We ran r2SCAN on r2SCAN+rVV10 geometries on a surface Al atom (bonded to 3 N, and to C of the adsorbate; 1.7 Å below the adsorbate-free surface's top heavy atom; one of 2 alike) beside intact adsorbed AlMe3 on AlN(0001), with three F for every four top Al atoms (coverage 1.00 per nm²) (remark: the slab has an unscreened polarization field; a bond of the surface opens) and found that its ground-state Bader charge of Al is 2.38 e and its Bader charge on Al in the core-hole state, including the charge of the hole is 2.58 e.